First-principles data

formula; case; method; result
[Ga(C2H4NO2)(H2O)4]2+ (solvent: water); "octahedral, singlet, ligand bound by 1 amine N and 1 carboxyl O; ligand, in any protonation state: glycinate"; ωB97M-V/SMD//B3LYP-D4 with no outer waters; "Wiberg bond order between gallium and the coordinated carboxyl oxygen 0.48; Ga–ligand Wiberg bond order (amine N donor) 0.45; smallest WBI between Ga and a coordinated water molecule 0.37; largest Ga–O(water) Wiberg bond index 0.40"
[Ga(C2H3O2)2(H2O)4]+ in aqueous media; "octahedral, singlet, ligand bound by 2 carboxyl O; ligand, in any protonation state: acetate"; ωB97M-V/SMD//B3LYP-D4 with no outer waters; "Wiberg bond order between gallium and the coordinated carboxyl oxygen 0.48; smallest WBI between Ga and a coordinated water molecule 0.36; largest Ga–O(water) Wiberg bond index 0.39"